DFT results

Formula, Space group, System, Functional, Calculated bandgap energy [eV]
Cu₂InLaO₄, P-3m1, -3% biaxial strain in the (0001) plane, HSE06 hybrid DFT, 1.79
CdGeSeTe, P3m1, -, HSE06+D3(BJ), 0.00
Sc₂Te₃ (scandium(III) telluride), C2/c, at 6 GPa, DFT (PBEsol), 0.00
Ca₂In₄O₇S, R3m, -, r2SCAN meta-GGA, 2.00
Ag₂BaMgSi, I-4m2, -, HISS, 0.00
AlAu₂GaSSe₃, P1, -, DD-RSH-CAM, 2.29
Ba₆GaInO₁₀, I-42m, -, rev-vdW-DF2, 0.00
Br₆In₂KSc, R3, -, HISS+SOC, 4.03